| formula | case | theory | remark | Hf 4f7/2 core-level binding energy (CLBE, from the surface's pre-adsorption vacuum level, aligned to one measured peak) [eV] |
|---|---|---|---|---|
| F/a-HfO2 at 6.7 F atoms nm⁻² | surface Hf atom (bonded to 4 O and F, and to 2 F of the adsorbate; 3.3 Å below the adsorbate-free surface's top heavy atom) beside reacted NF3 (split into NO (with O from the slab, with no bond to the surface) and 3 × F (on Hf)), coverage 0.84 per nm² | r²SCAN ΔSCF on r²SCAN+rVV10 geometries | its lab check passed, but had no case like this; one small patch, and a learned potential made the glass; the surface is metastable, as it has a lower form; its calibration, in a metal, may not carry over; other products may be lower; less sure for a transition metal in a compound | 22.27 |
| (111)-oriented bixbyite In2O3 with a bare surface | Hf atom (bonded to 3 N and 5 C, and to O of the surface) of intact adsorbed HfCp(NMe2)3, coverage 0.56 per nm² | PBEsol ΔSCF on r²SCAN+rVV10 geometries | its lab check passed, but had no case like this; its calibration, in a metal, may not carry over; at best metastable, as a reacted form is lower; less sure for a transition metal in a compound | 21.27 |